SiHF2 adsorbed on Rh(100) was studied in optB88-vdW//rev-vdW-DF2 (remark: the same calculation in rev-vdW-DF2 missed its lab check), where its formation energy E$_f$ with respect to gaseous HF, SiH$_4$ and H$_2$ equals -3.73 eV.
Within PBEsol on r2SCAN+rVV10 geometries, the short-circuited TiN(111)/wz-Al$_{0.67}$Sc$_{0.33}$N(0001)/TiN(111) heterostructure with each electrode terminated by its Ti plane (8 cation planes thick, ordered alloy with zigzag chains of the rarer cation, rock-salt TiN strained to fit the film, abrupt single-domain model, polarized from bottom to top, with one N vacancy in the layer of cation plane 5 from the bottom, one per 55 Å², neutral cell) (remark: not checked against measurements; the electrode is strained by up to 5.6%) is found to have an uncorrected vacancy formation energy referenced to N$_2$ at 0 K of 4.34 eV.
The band of the bend of OH bonded to two Hf (the 3rd highest in wavenumber of 4 such; one mode per cell) at the reacting site after the step O-H* + SiH3(NSi2H6) → O-SiH3* + disilazane on hydroxylated m-HfO$_2$($\bar{1}$11) with 2.3 terminal and 2.3 bridging OH groups per nm² (lateral cell size 1.3 nm²) was studied in DFT-PBEsol (remark: such values missed their lab check in r2SCAN+rVV10; the product may have lower forms), where its harmonic frequency equals 955 cm⁻¹.
An In atom (with a share of the trapped electrons; neighbours O at 2.11, 2.14, 2.23 and 2.51 Å; nearest metal Zn at 2.83 Å; 1.56 Å from the defect) at an O vacancy with one H 3.3 Å away (charge -1; as H on metal; the missing O was bonded to 2 In and 2 Zn; the metals nearest to the vacant site are In at 1.6 Å, Zn at 1.8 Å, Zn at 2.0 Å, Zn at 2.3 Å and Zn at 3.6 Å) in amorphous In-Ga-Zn oxide (In:Ga:Zn = 5:1:6) was studied in r2SCAN ΔSCF (remark: not checked against measurements; a learned potential made the glass; it may ionize in a larger cell; metals trap two of the electrons, and in HSE06 such forms are almost never as stable as charge +1; without the cell's charged background, about 0.2 eV higher per unit of positive charge), where its In 3d core-level binding energy shift relative to the In average in the defect-free film equals -0.33 eV.
gaseous SnCl2(hfac) (name: dichloro(hexafluoroacetylacetonato)tin) was studied in ωB97M-V//ωB97X-D3(BJ) (remark: not checked against measurements), where its adiabatic electron affinity EA_ad equals 4.28 eV.
Within r2SCAN+rVV10//rev-vdW-DF2, Si$_2$H$_6$ adsorbed on Mo(321) with an I precoverage of 5.4 nm⁻² (simulation cell of 1.11 nm² in the surface plane) (remark: the same calculation in rev-vdW-DF2 missed its lab check on clean surfaces; the layer rearranges into a higher form than its reference, and a lower one may exist; an adsorbed state may be short-lived; it may split as it lands) is found to have an adsorption energy (negative values indicate binding) of -1.34 eV and a ΔE$_{ads}$ relative to the clean surface (positive = weaker adsorption) of 1.83 eV.
Within HSE06 on r2SCAN geometries, a Ga atom (neighbours O at 1.84, 1.84 and 1.85 Å; H at 1.63 Å; nearest metal In at 3.04 Å; 1.63 Å from the defect) at an O vacancy holding one H (charge +1; as H on metal; the missing O was bonded to 1 In, 2 Ga and 1 Zn; nearest metals Ga at 1.9 Å, In at 2.4 Å, Zn at 2.5 Å, Ga at 2.6 Å and Ga at 3.5 Å) in amorphous In-Ga-Zn oxide (In:Ga:Zn = 3:2:1) (remark: such values missed their lab check; a learned potential made the glass) is found to have a ⁷¹Ga C_Q of -11.8 MHz and a quadrupole asymmetry parameter η of 0.52.
Within harmonic transition-state theory on rev-vdW-DF2, the reaction AlH(CH3)2* → Al(CH3)2* + H* on Al/Ir-terminated IrAl(110) precovered with 3.9 Al per nm² (1.02 nm² cell) (remark: this method missed its lab check on clean surfaces' barriers; no saddle was found on the path) is found to have a base-10 logarithm of the per-site reverse rate constant in s⁻¹ at 300 °C and unit coverages of 3.9 and a log10 of the reactive sticking probability at 300 °C of 0.0.
Within LAK on r2SCAN geometries, a Zn atom (bonded to 4 O; 3.78 Å from the defect) at interstitial H (charge -1; as H on metal; nearest metals Ga at 1.6 Å, Ga at 3.3 Å, Ga at 3.4 Å, Ga at 3.5 Å and Ga at 3.5 Å) in a-Ga-Zn-O (cation ratio Ga:Zn = 2:1) (remark: such values missed their lab check; a learned potential made the glass; usually not the lowest form at this charge) is found to have a ⁶⁷Zn NMR quadrupolar coupling parameter C_Q of 31.8 MHz.
A defect pair of a N self-interstitial and substitutional Ge on the Al site (N$_\text{i}$–Ge$_\text{Al}$) in wurtzite aluminium nitride (P6$_3$mc, hexagonal) (charge +1, spin 1/2, about Cs symmetry, nucleus: Al with 4 N at 1.86 to 1.88 Å, 1.88 Å from the atom with the most spin) was studied in DFT-HSE06, where its ²⁷Al quadrupolar coupling constant equals 9.22 MHz, its η equals 0.22, its net spin within the atom's Voronoi cell equals 0.006 electrons, its atomic s spin population ρ$_s$ (PAW sphere) equals -0.002 electrons, its p-projected spin magnetization within the atom's PAW sphere equals -0.003 electrons and its atomic d spin population ρ$_d$ (PAW sphere) equals 0.004 electrons.
the aqueous conversion of [Zn(C4H13N3)(H2O)3]²⁺ (octahedral, singlet, ligand bound by 3 amine N) to [Zn(C4H13N3)(H2O)]²⁺ (tetrahedral, singlet, ligand bound by 3 amine N) (balanced by liquid water; ligand, in any protonation state: diethylenetriamine) was studied in LC-ωPBE-D3(BJ)/SMD//B3LYP-D4 with no outer waters (remark: not checked against measurements), where its standard free energy change ΔG° at 25 °C equals -7.4 kJ mol⁻¹.
Within harmonic transition-state theory on rev-vdW-DF2, the reaction Ru(cod)(CO)3* → Ru(cyclo[CCH2CH2CHCHCH2CH2CH])(CO)3* + H* on Ru(0001) precovered with 7.5 CO per nm² (1.59 nm² cell, cod: 1,5-cyclooctadiene) (remark: this method missed its lab check on clean surfaces' barriers; may be too fast, as any rise to the separated fragments isn't counted) is found to have a log10(reaction probability per collision from the gas) at 300 °C, site blocking by the layer ignored of 0.0.
Within LAK on r2SCAN geometries, an O atom (bonded to 1 In and 3 Zn at 1.93 to 2.11 Å) in amorphous In-Ga-Zn-O (In:Ga:Zn = 2:1:3) (melt-quench model no. 3, without defects) (remark: such values missed their lab check; a learned potential made the glass) is found to have a NQCC C_Q for ¹⁷O of 2.07 MHz.
Within r2SCAN on r2SCAN+rVV10 geometries, a surface Zr atom (bonded to 7 O, and to O of the adsorbate; 1.2 Å below the adsorbate-free surface's top heavy atom) beside intact adsorbed tricarbonyl(1,3-cyclohexadiene)ruthenium on hydroxylated monoclinic ZrO2(-111), with 4.5 bridging OH per nm² (coverage 0.75 per nm²) is found to have a ground-state q$_{Bader}$(Zr) of 2.69 e and a QTAIM charge of Zr in the presence of the core hole, including the hole's charge of 2.72 e.
a single W adatom on Ta(110) with Pd in a quarter of its top layer was studied in r2SCAN+rVV10 (remark: this method missed its lab check on metal adatoms; the added element's arrangement is assumed), where its adsorption energy relative to the free atom (negative = bound) equals -6.150 eV.
Within G0W0 from r2SCAN + r2SCAN+rVV10 relaxation energies, Au on As's site in monoclinic As2Se3 (P21/c) (on the 4e site with 3 Se neighbours at a mean 2.43 Å) (remark: spin-orbit coupling matters here, and is left out; less sure for a partly filled d or f shell; a lower state may be missing; a charge may not be stable; not converged with the cell's size; not checked against measurements) is found to have a transition level ε(+1/0) measured from the VBM of 0.27 eV.
Within DFT-r2SCAN, N substituting for O, with H added, near the a-Al$_2$O$_3$/a-InGaZnO$_4$ interface (within non-crystalline InGaZnO$_4$, 0.2 Å from interface no. 1) (remark: one site in one model; includes a wider rearrangement of the stack; its depth differs with its charge; the passivant doesn't stay bonded at the defect; an unsure charge correction; not checked against measurements) is found to have a binding energy E$_b$ referenced to an isolated H atom, positive for a bound state, for the Fermi level at the valence band maximum of amorphous InGaZnO$_4$ of 4.20 eV and an energy required to remove the H atom to a free atom, with the Fermi level at midgap of amorphous InGaZnO$_4$ of 3.45 eV.
Within DFT-r2SCAN, an O atom (bonded to 3 Ga; 2.85 Å from the defect) at an O vacancy (charge 0; the missing O was bonded to 3 Ga; nearest metals Ga at 1.5 Å, Ga at 1.5 Å, Ga at 2.0 Å, Ga at 3.2 Å and Zn at 3.3 Å) in a-Ga-Zn-O (cation ratio Ga:Zn = 5:1) (remark: not checked against measurements; a learned potential made the glass; with the core hole its sign may differ) is found to have an initial-state O 1s core-level shift (CLS) from the mean O binding energy in the defect-free film of -0.15 eV and an initial-state contribution to the O 1s binding energy shift, referenced to the same atom with no defect present of -0.49 eV.
Within HSE06-D3(BJ)//r2SCAN+rVV10, the reaction Li* + F* + NH3(g) → Li vacancy + Li(NH2)(g) + HF(g) at a top Li atom (originally bonded to 5 F) on LiF(100) (1.18 nm² cell) (remark: r2SCAN+rVV10 missed its lab check on which materials etch) is found to have a ΔE$_{overall}$ per atom removed of 5.84 eV.
Within DFT-r2SCAN, interstitial H near the interface of SiO2 on relaxed Si0.5Ge0.5(001) (8.6 Å into the Si0.5Ge0.5 from interface 1, bonded to 2 Si at charge +1, bonded to 1 Si at charge -1) (remark: one site in one model; a metastable level in HSE06; the same calculation in HSE06 missed its lab check) is found to have a defect transition level (+1/0) above E$_V$ of Si$_{0.5}$Ge$_{0.5}$ of 0.39 eV.
Within DFT-r2SCAN, a defect pair of substitutional P on the Te site and substitutional In on the Cd site (P$_\text{Te}$–In$_\text{Cd}$) in zinc-blende cadmium(II) telluride (F$\bar{4}$3m, cubic) (charge 0, atom: In with 1 P at 2.51 Å and 3 Te at 2.87 Å, part of the defect) is found to have an In Bader charge q (ground state) of 0.86 e.
an extra Al atom in amorphous As2Se3 (Fermi level at mid-gap) was studied in HSE06 on r2SCAN geometries (remark: the same calculation in r2SCAN missed its lab check; a learned potential made the glass; the guest binds to a flaw of the glass in some cells), where its equilibrium charge state equals 1 e.
the gas-phase reaction GeH$_4$ + HBr → GeH$_3$Br + H$_2$ was studied in transition-state theory with Eckart tunneling on r2SCAN-D4//ωB97X-D3(BJ) (remark: the same calculation in ωB97M-V missed its lab check on rates), where its log10(k$_∞$/cm³ molecule⁻¹ s⁻¹) at 100 °C equals -32.2, its log10(k$_∞$/cm³ molecule⁻¹ s⁻¹) at 200 °C equals -27.8, its log10(k$_∞$/cm³ molecule⁻¹ s⁻¹) at 300 °C equals -24.9 and its log10(k$_∞$/cm³ molecule⁻¹ s⁻¹) at 400 °C equals -22.9.
A Mo atom (in C12H31MoN4; bonded to 4 N, and to O of the surface) of reacted Mo(NtBu)2(NMe2)2 (turned into C12H31MoN4 (with H from the slab, on O)) on Si(100)-(2×1), with one OH and one H on each dimer, and every OH on the same side of the row (coverage 0.42 per nm²) was studied in r2SCAN on r2SCAN+rVV10 geometries (remark: the surface is metastable, as it has a lower form; other products may be lower; less sure, as electrons probably drifted into a level that the hole pulls down), where its QTAIM charge of Mo in the presence of the core hole, including the hole's charge equals 1.99 e and its Bader electrons gained by the adsorbate upon core-hole creation (overestimates the charge transfer) equals 0.33.
a bilayer of MoSiGeN4 (N-Si-N-Mo-N-Ge-N from the bottom) with its upper layer shifted 5/12 of the cell's long diagonal from AbBcBbA AbBcBbA stacking (sites lettered from the bottom, anions in capitals, AbBcBbA BcCaCcB is at 1/3) was studied in r2SCAN+rVV10 (remark: not checked against measurements), where its relative energy with respect to AbBcBbA BcCaCcB stacking equals 7.38 meV per unit cell, its d$_{int}$ (distance between the layers' facing atomic planes) equals 2.964 Å and its potential step ΔV (upper minus lower vacuum) equals -984.8 mV.
Within DFT-HSE06, Co on Ga's site in zinc-blende GaP (F-43m) (net spin 2 μB at charge 0 and 3 μB at charge -1) (remark: depends on the cell's size; such values missed their lab check) is found to have a 0 K emission peak width (FWHM) for capture of a CBM electron by the 0 charge state of 0.11 eV.
An O atom (neighbours Zn at 1.87 Å (which has 3 O), Ga at 1.94 Å (5 O), In at 2.18 Å (6 O), Ga at 2.20 Å (5 O); 2.79 Å from the defect) at an O vacancy (charge +2; the missing O was bonded to 1 Ga and 2 Zn; nearest metals Zn at 2.2 Å, Zn at 2.4 Å, Ga at 2.5 Å, Ga at 2.7 Å and Ga at 2.7 Å) in non-crystalline InGaZnO$_4$ formed by cooling at 270 kelvin per picosecond (smeared by 1 eV, energy axis anchored to the peak position measured for ZnO) was studied in LAK with a full core hole on r2SCAN geometries (remark: such values missed their lab check; a learned potential made the glass; includes a lasting rearrangement of the glass), where its O K-edge onset energy (σ = 0.25 Mb) equals 532.15 eV, its intensity-weighted mean energy of the O K-edge absorption (528–548 eV) equals 538.39 eV, its O K-edge NEXAFS peak position (1st of 2) equals 534.9 eV and its E$_{peak}$ (O K-edge XAS, 2nd of 2 peaks) equals 542.0 eV.
near-interfacial V_O defect with one F atom added, a-SiO$_2$ on a-InGaZnO$_4$ (within non-crystalline SiO$_2$, 0.1 Å from interface no. 2) was studied in DFT-HSE06 (remark: one site in one model; a nearby site is lower; a lower state of another sort isn't counted; not checked against measurements), where its binding energy E$_b$ referenced to an isolated F atom, positive for a bound state, for the Fermi level at the valence band maximum of amorphous InGaZnO$_4$ equals 4.29 eV and its energy required to remove the F atom to a free atom, with the Fermi level at midgap of amorphous InGaZnO$_4$ equals 5.60 eV.
Within r2SCAN + one-dimensional multiphonon theory with HSE06 coupling, antisite O on the N sublattice (O$_\text{N}$) in sinoite (disilicon dinitride oxide) (spin state with total moment 1 μB for defect charge 0 and 0 μB for defect charge -1, metastable form of the defect at charge -1) (remark: one charge is never the lowest (negative U); such values missed their lab check badly, and real capture can be far faster) is found to have an electron-capture cross section of the 0 charge state at 300 K, direct multiphonon process of 3.2e-14 cm².
acetic acid adsorbed on bare tetragonal SrTiO3(001), TiO2-ended (coverage 0.83 per nm², reacted: split into C2H3O2 (on Ti) and H (on O), 1 O-H bond opened) was studied in r2SCAN+rVV10 (remark: the real surface's reconstruction is left out; other products may be lower), where its ΔE$_{ads}$, reactive, from the gas phase (exothermic < 0) equals -2.35 eV.
Within rev-vdW-DF2, an ordered monolayer of the amine C6H7N (R-NH2 → RNH2*, R = phenyl) on bare Ti(0001) (4.49 molecules per nm², 2 per cell) (remark: not checked against measurements; r2SCAN+rVV10's magnetism here may be an artefact; not every molecule is bonded to the surface; a ring has leant over, and binds through its carbons; without spin, though the layer may be magnetic) is found to have a ΔE$_{rxn}$ per molecule (vs uncoated surface + gas, negative if favourable) of -2.12 eV and an energy change per unit area on reaction of the gas with the uncoated surface (negative if energy is released) of -9.5 eV/nm².
An In atom (with a share of the trapped electrons; neighbours O at 2.06, 2.15, 2.28 and 2.52 Å; nearest metal In at 2.83 Å; 3.98 Å from the defect) at interstitial H (charge -1; as a hydroxyl; nearest metals In at 2.6 Å, In at 2.7 Å, In at 2.9 Å, In at 3.2 Å and In at 3.2 Å) in amorphous In$_2$O$_3$ was studied in HSE06 ΔSCF on r2SCAN geometries (remark: not checked against measurements; a learned potential made the glass; metals trap two of the electrons, and in HSE06 such forms are almost never as stable as charge +1; includes a lasting rearrangement of the glass; without the cell's charged background, about 0.2 eV higher per unit of positive charge), where its In 3d core-level binding energy shift relative to the In average in the defect-free film equals -0.09 eV.